r2SCAN+rVV10 run on polar orthorhombic (Pca21) ZrO2 with C on 6.25% of the cation sites, fully relaxed Zr30C2O64 supercell, one special quasi-random structure finished: mean Born effective charge on C atoms = 2.56 e, mean Born effective charge on Zr atoms = 5.33 e, mean Born effective charge on O atoms = -2.58 e
r2SCAN+rVV10 run on w-AlN:(Hf,C) with Hf substituting 4.17% of cations and C substituting 4.17% of anions, fully relaxed Al46Hf2C2N46 supercell, one special quasi-random structure finished: mean in-plane Born effective charge of C (plane normal to c) = -2.43 e, mean c-axis Born effective charge of C = -3.26 e
r2SCAN+rVV10 run on w-AlN:(Hf,C) with Hf substituting 8.33% of cations and C substituting 8.33% of anions, fully relaxed Al44Hf4C4N44 supercell, one special quasi-random structure finished: mean in-plane Born effective charge of C (plane normal to c) = -2.50 e, mean c-axis Born effective charge of C = -3.39 e